Computed values

- Al4PAs2Sb (010) (space group Cm), t_film = 8.1 Å: PBEsol electron affinity 4.35 eV
- MoW3O12 (space group P4), neutral vacant O site (Va_O) (site 4 of 6), 32-atom supercell, referenced to the pure elements: PBEsol formation energy 2.90 eV
- TaNb3O8 (space group Cmmm), (010) surface, 3.5 Å film: PBE work function 5.48 eV
- MoSeTe (space group R3m): PET-OMat-S+D3(BJ) (machine-learned potential) volume 21.7 Å³ per atom
- WSeTe (space group Pm), sheet, 1 ML: r²SCAN+D3(BJ) mean distance to the nearest neighbour 2.594 Å, height between the outermost atoms 3.645 Å, lattice constant a 3.422 Å, lattice constant b 5.914 Å
- HfTi3O8 (space group P2/m), Cl substituting for O (site 3 of 4), 6.25% Cl: PBEsol lattice constant a 4.773 Å, lattice constant b 3.042 Å, lattice constant c 9.442 Å, mean distance from the doped site to its 3 nearest neighbours 2.365 Å, change in volume per atom 5.293 %
- Mo2WTaS5Se3 (space group Pm): LDA (remark: doubtful) density of states within about 0.4 eV of the Fermi level 0.255 states/eV per atom
- Ba4CdSnAs4 (space group Cm): PBEsol (remark: doubtful) lattice constant c 7.268 Å
- Cu3Se2 (100) (space group P-42_1m), t_film = 6.2 Å: PBEsol mean distance to the nearest neighbour 2.328 Å, distance between the film's outermost nuclei 5.964 Å, shortest distance between two atoms 2.307 Å
- Cr (chromium metal) (space group Im-3m), (111) surface plane, t_film = 9.9 Å: PBE (remark: doubtful) density of states within about 0.2 eV of the Fermi level 0.829 states/eV per atom
- NbTaC2 (11-20) (space group P-6m2), t_film = 7.4 Å: revPBE work function 3.93 eV
- PbSnNF (space group Pmm2): rev-vdW-DF2 formation energy -0.65 eV per atom
- FeI3 (ferric iodide) (space group P-31m), neutral I self-interstitial (I_i), supercell size: 24 atoms: rev-vdW-DF2 density of states within about 0.4 eV of the Fermi level 0.936 states/eV per atom, spin polarisation near the Fermi level -21.87 %, net spin moment of the cell 20.67 μB, largest spin moment on one atom 3.264 μB
- Ag5Li2 (space group C2/m): PET-OMAD-S (machine-learned potential) volume 16.1 Å³ per atom
- AlGaAs2 (11-20) (space group P3m1), t_film = 10.1 Å: HSE06@PBE electron affinity 3.68 eV
- CdI2-type palladium ditelluride, neutral Te antisite on the Pd site (Te_Pd), 27-atom supercell, Pd-rich conditions: PBEsol formation energy 2.34 eV
- MoTa (space group Cmmm), Sc dopant on a Ta site (Sc_Ta), 1-in-16 replacement: PET-OMat-S (machine-learned potential) substitution energy 1.09 eV
- 3R-molybdenum ditelluride: LDA calculated widest gap near the Fermi level 0.729 eV, calculated gap between filled and empty levels 0.729 eV; vs observed: MoTe2 (phase not stated): band gap 1.0 eV (approximate)
- ReAgLiI6 (space group R3), sheet, 1 ML: rev-vdW-DF2 magnetic moment 0.33 μB per atom
- CoFeBaAs2 (100) (space group I-4m2), t_film = 7.8 Å: optB86b-vdW (remark: doubtful: it includes the strain energy of another functional's geometry) surface energy 1.31 J/m²
- CrWGe2Si2 (010) (space group Amm2), t_film = 6.9 Å: PBE (remark: doubtful) work function 4.30 eV
- NbMo (space group Pm-3m), (110) surface, 11.4 Å film: PBE calculated band gap 0.00 eV
- Si2CGe (space group P3m1), (11-20) surface, 5.1 Å film: PBEsol density of states within about 0.2 eV of the Fermi level 0.432 states/eV per atom
- Ti3SrBa2O9 (space group Cmmm): PBEsol formation energy -3.27 eV per atom